DFT results

Calculations on the (100) surface plane of C15 Laves phase Pd2Ba with r2SCAN meta-GGA yield a surface energy of 0.9 J/m2.
Calculations on BaCa2Cl6 (space group P-31m) with HSE06 hybrid DFT yield a computed least direct gap of 7.01 eV.
With r2SCAN+rVV10, we obtain for In4ZnCdSe8 (space group F-43m) a density of 5.91 g/cm³ and a cohesive energy of 3.22 eV/atom.
With r2SCAN meta-GGA, we obtain for Ti2HfB6 (space group R-3m) a shear modulus of 258 GPa and a Young's modulus of 581 GPa.
Experimentally, Y2Mo3O12 (phase not stated) has an optical gap of 4.1 eV (undoped, sol-gel sample, absorbs water, optical absorption). With DFT (PBEsol), we obtain for orthorhombic yttrium molybdate (space group Pbcn) a computed band gap of 3.9 eV.
Calculations on PbCa2F6 (space group P-6) with r2SCAN+rVV10 yield a density of 5.72 g/cm³, an energy above competing phases of 28 meV/atom and a cohesive energy of 5.12 eV/atom.
Calculations on BeZnSe2 (space group Pna21) with r2SCAN+rVV10 yield a bulk modulus of 74 GPa.
With r2SCAN meta-GGA, we obtain for TcGa14MgN16 (space group Cm) a shear modulus of 101 GPa and a Young's modulus of 257 GPa.